Computed values

HSE gives an O vacancy with added H near the interface of amorphous HfO2 on amorphous SiO2 (model 2) (1.0 Å into the amorphous HfO2 from interface 1) (remark: one site in one model; a lower structure may be missing; the passivant doesn't stay bonded at the defect; a nearby site is lower; a lower state of another sort isn't counted; its depth differs with its charge; not checked against measurements) an E_bind of H (isolated-atom reference, positive = stable against loss of the atom), EF at the amorphous HfO2 VBM of 5.62 eV and a binding energy Eb referenced to an isolated H atom, positive for a bound state, for the Fermi level at the middle of the amorphous HfO2 band gap of 2.84 eV.
HISS predicts that Al on Si's site with added H near the interface of nitrided SiO2 on 4H-SiC(11-20) (2.1 Å into the 4H-SiC from interface 1) (remark: one site in one model; its depth differs with its charge; not checked against measurements) has an energy required to remove the H atom to a free neutral atom at fixed defect charge 0 of 4.46 eV, an Eb(H) (free-atom reference, EF = EV of 4H-SiC, positive if bound) of 4.46 eV, a H removal energy referenced to the free atom at EF = (Ec + Ev)/2 of 4H-SiC (positive if bound) of 3.10 eV and a H binding energy Eb (free-atom reference, positive if bound, EF at the 4H-SiC CBM) of 1.26 eV.
HSE predicts that a V_N–H pair near the Al2SiO5/GaN(0001) heterointerface (depth 1.5 Å in the GaN, Ga-polar (0001) face against Al2SiO5, interface 1) (remark: one site in one model; the defect moves or rebonds away from this site; the passivant doesn't stay bonded at the defect; not checked against measurements) has an energy required to remove the H atom to a free neutral atom at fixed defect charge +1 of 1.21 eV.
HISS gives N on O's site with added H near the interface of amorphous Al2O3 on β-Ga2O3(-201) (depth 1.1 Å in β-Ga2O3 (from interface 1)) (remark: one site in one model; not checked against measurements) an energy required to remove the H atom to a free neutral atom at fixed defect charge 0 of 4.25 eV, a binding energy (positive if bound) relative to a free H atom (Fermi level at mid-gap of β-Ga2O3) of 4.25 eV and a binding energy (positive if bound) relative to a free H atom (Fermi level at the CBM of β-Ga2O3) of 2.62 eV.
HISS gives a Ga vacancy with added H near the interface of Al2O3 on GaN(0001) (0.8 Å into the GaN from interface 1, the Ga face, (0001), of GaN against Al2O3) (remark: one site in one model; a broken-symmetry spin state; not checked against measurements) an energy required to remove the H atom to a free neutral atom at fixed defect charge 0 of 4.91 eV.